DFT (r2SCAN) predicts that the 99Ru Mössbauer spectrum of CuInRu2Sc4 in R-3m has an isomer shift against Ru metal (Ru) of 0.05 mm/s, a quadrupole coupling (Ru) of -0.01 mm/s, a field gradient Vzz (Ru) of -0.084 ×10²¹ V/m² and a field gradient's asymmetry (Ru) of 0.00.
DFT (r2SCAN) gives the 99Ru Mössbauer spectrum of CsF6Rb2Ru in Pmmn an isomer shift against Ru metal (Ru) of -0.75 mm/s, a quadrupole coupling (Ru) of -1.65 mm/s, a field gradient Vzz (Ru) of -21.3 ×10²¹ V/m² and a field gradient's asymmetry (Ru) of 0.12.
DFT (r2SCAN) gives the 99Ru Mössbauer spectrum of GaMgRu2Sc4 in R-3m an isomer shift against Ru metal (Ru) of 0.05 mm/s, a quadrupole coupling (Ru) of -0.11 mm/s, a field gradient Vzz (Ru) of -1.41 ×10²¹ V/m² and a field gradient's asymmetry (Ru) of 0.00.
DFT (r2SCAN) predicts that the 99Ru Mössbauer spectrum of B2LaNiRu in I-4m2 has an isomer shift against Ru metal (Ru) of 0.04 mm/s, a quadrupole coupling (Ru) of 0.65 mm/s, a field gradient Vzz (Ru) of 8.44 ×10²¹ V/m² and a field gradient's asymmetry (Ru) of 0.00.
DFT (r2SCAN) gives the 99Ru Mössbauer spectrum of La8Ru2Zn in C2/m an isomer shift against Ru metal (Ru) of 0.15 mm/s, a quadrupole coupling (Ru) of -1.69 mm/s, a field gradient Vzz (Ru) of -21.8 ×10²¹ V/m² and a field gradient's asymmetry (Ru) of 0.15.
DFT (r2SCAN) gives the 99Ru Mössbauer spectrum of AlFeRuSi in F-43m an isomer shift against Ru metal (Ru) of -0.28 mm/s, a quadrupole coupling (Ru) of -0.02 mm/s, a field gradient Vzz (Ru) of -0.31 ×10²¹ V/m² and a field gradient's asymmetry (Ru) of 0.00.
DFT (r2SCAN) predicts that the 99Ru Mössbauer spectrum of Ir3La8Ru2 in C2/m has an isomer shift against Ru metal (Ru) of 0.14 mm/s, a quadrupole coupling (Ru) of -0.41 mm/s, a field gradient Vzz (Ru) of -5.35 ×10²¹ V/m² and a field gradient's asymmetry (Ru) of 0.01.
DFT (r2SCAN) predicts that the 99Ru Mössbauer spectrum of Ni8Pt2Ru in P-1 has an isomer shift against Ru metal (Ru) of -0.13 mm/s, a quadrupole coupling (Ru) of -0.16 mm/s, a field gradient Vzz (Ru) of -2.06 ×10²¹ V/m² and a field gradient's asymmetry (Ru) of 0.81.
r2SCAN+rVV10 predicts that the 99Ru Mössbauer spectrum of Y2Ru in I4/mmm has an isomer shift against Ru metal (Ru) of 0.03 mm/s, a quadrupole coupling (Ru) of 0.49 mm/s, a field gradient Vzz (Ru) of 6.30 ×10²¹ V/m² and a field gradient's asymmetry (Ru) of 0.00.
DFT (r2SCAN) gives the 99Ru Mössbauer spectrum of Pt4Rh3Ru in C2/m an isomer shift against Ru metal (Ru) of -0.24 mm/s, a quadrupole coupling (Ru) of -0.04 mm/s, a field gradient Vzz (Ru) of -0.54 ×10²¹ V/m² and a field gradient's asymmetry (Ru) of 0.31.
DFT (r2SCAN) gives the 99Ru Mössbauer spectrum of CrMn4Ru in C2 an isomer shift against Ru metal (Ru) of -0.28 mm/s, a quadrupole coupling (Ru) of 0.29 mm/s, a field gradient Vzz (Ru) of 3.73 ×10²¹ V/m² and a field gradient's asymmetry (Ru) of 0.50.
DFT (r2SCAN) gives the 99Ru Mössbauer spectrum of CaRuVO6 in P-31c an isomer shift against Ru metal (Ru) of 0.06 mm/s, a quadrupole coupling (Ru) of 0.11 mm/s, a field gradient Vzz (Ru) of 1.46 ×10²¹ V/m² and a field gradient's asymmetry (Ru) of 0.16.
DFT (r2SCAN) predicts that the 99Ru Mössbauer spectrum of Ni5RuZn6 in Cmmm has an isomer shift against Ru metal (Ru) of -0.52 mm/s and a quadrupole coupling (Ru) of 0.03 mm/s.
DFT (r2SCAN) gives the 99Ru Mössbauer spectrum of ScRu2IrC in P4/mmm an isomer shift against Ru metal (Ru) of -0.37 mm/s, a quadrupole coupling (Ru) of 0.26 mm/s, a field gradient Vzz (Ru) of 3.42 ×10²¹ V/m² and a field gradient's asymmetry (Ru) of 0.03.
DFT (r2SCAN) predicts that the 99Ru Mössbauer spectrum of WCoRu in Ima2 has an isomer shift against Ru metal (Ru) of -0.05 mm/s, a quadrupole coupling (Ru) of 0.40 mm/s, a field gradient Vzz (Ru) of 5.12 ×10²¹ V/m² and a field gradient's asymmetry (Ru) of 0.55.
DFT (r2SCAN) predicts that the 99Ru Mössbauer spectrum of ZrNbRu2 in P4/mmm has an isomer shift against Ru metal (Ru) of -0.01 mm/s, a quadrupole coupling (Ru) of 0.05 mm/s, a field gradient Vzz (Ru) of 0.70 ×10²¹ V/m² and a field gradient's asymmetry (Ru) of 0.00.